DFT results

Calculations on tetragonal FePb2 (space group I4/mcm) with r²SCAN yield a calculated energy band gap of 0.00 eV.
With r2SCAN+rVV10, we obtain for tetragonal MgCd2ZnSe4 (space group I-4) a calculated energy band gap of 1.72 eV.